First-principles data

Q: What does r2SCAN on HSE06 geometries give for the complex formed by a B-for-Al substitution and a Ca-for-Al substitution (B_Al–Ca_Al) in aluminum nitride (charge 0, spin 1/2, about Cs symmetry, nucleus: N with 4 Al at 1.87 to 1.89 Å, 2.9 Å from the atom with the most spin, mean of 2 alike)?
A: The ¹⁴N nuclear quadrupole coupling constant is -0.27 MHz and the ∫(ρ↑ − ρ↓) dV over the atom's Voronoi cell is 0.048 electrons.